{"compound": "clean β-Ga2O3(010) surface", "system": "reaction Ga* + GeCl4(g) → [1 Ge in Ga's place, with 1 Cl adsorbed]* + GaCl3(g) at a top Ga atom (originally bonded to 3 O), lateral cell area of 1.37 nm²", "method": "ωB97M-V//r2SCAN+rVV10", "remark": "not checked against measurements; the surface is metastable, as it has a lower form", "ΔE_conv [eV]": -1.57}
{"compound": "Al2O3(0001) (α phase, bare surface)", "system": "reaction Al* + Ga(CH3)3(g) → [1 Ga in Al's place]* + Al(CH3)3(g) at a top Al atom (originally bonded to 3 O), lateral cell area of 1.37 nm²", "method": "rev-vdW-DF2//r2SCAN+rVV10", "remark": "not checked against measurements", "ΔE_conv [eV]": 2.25}
{"compound": "pristine monoclinic HfO2(-111)", "system": "reaction Hf* + NbCl5(g) → [1 Nb in Hf's place, with 1 Cl adsorbed]* + HfCl4(g) at a top Hf atom (originally bonded to 6 O), lateral cell area of 1.31 nm²", "method": "ωB97M-V//r2SCAN+rVV10", "remark": "not checked against measurements", "ΔE_conv [eV]": -1.35}
{"compound": "bare bixbyite In2O3(111)", "system": "reaction In* + GeCl4(g) → [1 Ge in In's place, with 1 Cl adsorbed]* + InCl3(g) at a top In atom (originally bonded to 5 O), 1.78 nm² cell", "method": "r2SCAN+rVV10", "remark": "not checked against measurements", "ΔE_conv [eV]": -0.83}
{"compound": "adsorbate-free rutile-type TiO2(110)", "system": "reaction Ti* + 2 BBr3(g) → [2 B in Ti's place, with 2 Br adsorbed]* + TiBr4(g) at a top Ti atom (originally bonded to 5 O), lateral cell area of 1.15 nm²", "method": "r2SCAN+rVV10", "remark": "not checked against measurements; sensitive to the slab's thickness", "ΔE_conv [eV]": -3.85}
{"compound": "adsorbate-free wurtzite ZnO(10-10)", "system": "reaction Zn* + AlCl3(g) → [1 Al in Zn's place, with 1 Cl adsorbed]* + ZnCl2(g) at a top Zn atom (originally bonded to 3 O), lateral cell area of 1.34 nm²", "method": "RPBE//r2SCAN+rVV10", "remark": "not checked against measurements", "ΔE_conv [eV]": -2.25}
{"compound": "bare MgO(100)", "system": "reaction Mg* + NbF5(g) → [1 Nb in Mg's place, with 3 F adsorbed]* + MgF2(g) at a top Mg atom (originally bonded to 5 O), 1.41 nm² cell", "method": "ωB97M-V//r2SCAN+rVV10", "remark": "not checked against measurements", "ΔE_conv [eV]": 0.14}